First-principles data

Calculations on Pnma Bi2S3(100) on P63/m Si3N4(10-10) with r2SCAN+rVV10 yield a work of separation of 0.884 J/m², a shortest distance across of 2.15 Å and an interface dipole of -1.09 eV.

With r2SCAN+rVV10, we obtain for the GeSe(001)/Ba2TiO4(10-1) interface a work of separation of 0.764 J/m², a shortest distance across of 1.84 Å and an interface dipole of 1.64 eV.

Calculations on the SnSe(010) (Cmcm)/ZnFe2O4(100) interface with r2SCAN+rVV10 yield a work of separation of 1.01 J/m², a shortest distance across of 2.13 Å and an interface dipole of -2.55 eV.

Calculations on P-4m2 AlGaAs2(100) [zincblende (110)] on I41/a BaMoO4(001), fit 2 with r2SCAN+rVV10 yield a work of separation of 0.796 J/m², a shortest distance across of 1.86 Å and an interface dipole of 1.60 eV.

With r2SCAN+rVV10, we obtain for the SnS2(0001)/PbF4(001) interface a work of separation of 0.219 J/m², a shortest distance across of 2.93 Å and an interface dipole of -1.79 eV.

Calculations on Pd(001) on B-type pentoxide-structured Nb2O5(111) with r2SCAN+rVV10 (remark: this method failed a lab check: a work of adhesion's change between two substrates) yield a work of separation of 1.13 J/m², a work of adhesion (at most twice the metal's surface energy) of 1.13 J/m² and a contact angle of 117 degrees.

Calculations on the Sn(110)/ScSi(111) interface, coincidence cell 2 with r2SCAN+rVV10 yield a work of separation of 1.62 J/m², a shortest distance across of 2.77 Å and a contact potential of 0.422 eV.

With r2SCAN+rVV10, we obtain for the Fe(110)/Ru(0001) interface, coincidence cell 3 a work of separation of 5.53 J/m², a shortest distance across of 2.49 Å and a contact potential of -0.0604 eV.

With r2SCAN+rVV10, we obtain for Pnma Sb2Se3(100) on I4/mmm La2O2Te(101) a work of separation of 0.356 J/m², a shortest distance across of 2.96 Å and an interface dipole of 1.35 eV.

With r2SCAN+rVV10, we obtain for I4/mmm WSi2(001) on I41/amd YSi2(001) a work of separation of 2.58 J/m², a shortest distance across of 2.28 Å and a contact potential of 0.118 eV.

With r2SCAN+rVV10, we obtain for the tetragonal PbTiO3(100)/BaMoO4(001) interface a work of separation of 1.15 J/m², a shortest distance across of 2.17 Å and an interface dipole of 0.603 eV.

With r2SCAN+rVV10, we obtain for the ZnCN2(110)/Si(100) interface, coincidence cell 2 a work of separation of 1.16 J/m², a shortest distance across of 1.85 Å and an interface dipole of -0.453 eV.

Calculations on the TaO2(100)/monoclinic MoO2(100) interface with r2SCAN+rVV10 yield a work of separation of 3.08 J/m², a shortest distance across of 1.94 Å and a contact potential of 0.510 eV.

Calculations on Pm-3m Ni3Ge(110) on P63/mmc PtSn(10-10) with r2SCAN+rVV10 yield a work of separation of 2.84 J/m², a shortest distance across of 2.39 Å and a contact potential of 0.0768 eV.

Calculations on I4/mmm In(101) on Pm-3m LuMg(111), fit 3 with r2SCAN+rVV10 yield a work of separation of 2.35 J/m², a shortest distance across of 3.02 Å and a contact potential of 0.972 eV.

Calculations on the KYS2(10-14)/CaI2(0001) interface with r2SCAN+rVV10 yield a work of separation of 0.214 J/m², a shortest distance across of 3.50 Å and an interface dipole of 0.195 eV.